First-principles data

Crystal & Space group & System & Method & Remark & Result \\
\hline
AgCo$_2$Nb & Fm$\bar{3}$m, no. 225 & - & PBEsol+DMFT & - & largest lasting moment of a d shell in the paramagnet 0.217 μB; largest instantaneous moment of a d shell 1.750 μB; mass enhancement of the quasiparticles 1.525 \\
ZnRh$_5$Ni$_4$ & P4/mmm, no. 123 & - & PBEsol+DMFT & - & largest lasting moment of a d shell in the paramagnet 0.285 μB; largest instantaneous moment of a d shell 1.266 μB; mass enhancement of the quasiparticles 1.519 \\
MgZrCo2 & Fm-3m & - & PBEsol+DMFT & - & largest lasting moment of a d shell in the paramagnet 0.134 μB; largest instantaneous moment of a d shell 1.391 μB; mass enhancement of the quasiparticles 1.394 \\
Mn2Pb & P-62m & - & PBEsol+DMFT & - & largest lasting moment of a d shell in the paramagnet 3.506 μB; largest instantaneous moment of a d shell 3.647 μB \\
Ni$_2$Pd$_2$TiHf$_2$Sb$_4$ & Pm, no. 6 & at 8 GPa & PBEsol+DMFT & - & largest lasting moment of a d shell in the paramagnet 0.182 μB; largest instantaneous moment of a d shell 1.663 μB; mass enhancement of the quasiparticles 1.156 \\
Ga$_5$NiPdSr & Imm2, no. 44 & - & PBEsol+DMFT & - & largest lasting moment of a d shell in the paramagnet 0.021 μB; largest instantaneous moment of a d shell 0.963 μB; mass enhancement of the quasiparticles 1.048 \\
Co$_2$MnMg & R$\bar{3}$m, no. 166 & on the lattice of MgMnRh2 & PBEsol+DMFT & - & largest lasting moment of a d shell in the paramagnet 3.459 μB; largest instantaneous moment of a d shell 3.630 μB \\
PbCr$_2$MnSe$_6$ & R3, no. 146 & - & PBEsol+DMFT & - & largest lasting moment of a d shell in the paramagnet 3.605 μB; largest instantaneous moment of a d shell 3.777 μB \\
HfPdNiAl & F-43m & - & PBEsol+DMFT & - & largest lasting moment of a d shell in the paramagnet 0.099 μB; largest instantaneous moment of a d shell 1.013 μB; mass enhancement of the quasiparticles 1.169 \\
SnMnCd & P4/nmm, no. 129 & - & PBEsol+DMFT & not the ground state & largest lasting moment of a d shell in the paramagnet 3.479 μB; largest instantaneous moment of a d shell 3.621 μB \\
Co3CuAl2 & P3m1 & at 3 GPa & PBEsol+DMFT & - & largest lasting moment of a d shell in the paramagnet 0.531 μB; largest instantaneous moment of a d shell 1.508 μB; mass enhancement of the quasiparticles 1.804 \\
Ni2Sn3 & P-3m1 & - & PBEsol+DMFT & - & largest lasting moment of a d shell in the paramagnet 0.056 μB; largest instantaneous moment of a d shell 0.947 μB; mass enhancement of the quasiparticles 1.174 \\